DFT-r2SCAN gives the point defect Pb_In (next to 2 P and 2 Sb) in In₅P₂AsSb₂ (space group I-4m2) (1 out of 25) (remark: doubtful: the k-mesh, or the interpolation on it, may be too coarse) an average distance from the dopant site to its 4 nearest neighbors of 2.834 Å.

DFT-r2SCAN predicts that the point defect Mg_Zn in Zn₃BaP₃ (space group Pm-3n) (1 out of 12) has an average distance from the dopant site to its 4 nearest neighbors of 2.497 Å and a relative change in mean atomic volume of 1.594 %.

DFT-r2SCAN predicts that the point defect Ir_Be in B3 beryllium telluride (1 out of 27) (remark: doubtful) has an average distance from the dopant site to its 4 nearest neighbors of 2.591 Å and a relative change in mean atomic volume of 0.881 %.

DFT-r2SCAN gives the point defect Cd_In in In₃AuRh₂Y₃ (space group P-62m) (x_Cd = 16.7%) (remark: doubtful: differences from other cells or methods may come from unequal k-meshes, smearings or other settings) an average distance from the dopant site to its 4 nearest neighbors of 2.851 Å.

DFT-HSE06 gives the point defect Ir_Ag in silver tetracyanoborate (AgBC₄N₄) (space group P-43m) (1 out of 4) an average distance from the dopant site to its 4 nearest neighbors of 1.946 Å.

DFT-r2SCAN predicts that the point defect Ga_Cu (site 1 of 2) in kesterite copper zinc germanium sulfide (space group I-4) (1 out of 8) (remark: doubtful: two programs disagree under PBEsol) has an average distance from the dopant site to its 4 nearest neighbors of 2.309 Å.

DFT-r2SCAN gives the point defect Sb_W in calcium tungstate (CaWO₄) (space group C2/c) (1 out of 4) an average distance from the dopant site to its 4 nearest neighbors of 1.894 Å.

DFT-r2SCAN predicts that the point defect P_Cu in chalcopyrite CuBSe₂ (space group I-42d) (1 out of 8) (remark: doubtful: a label or description may not fit the structure that was computed) has an average distance from the dopant site to its 4 nearest neighbors of 2.434 Å.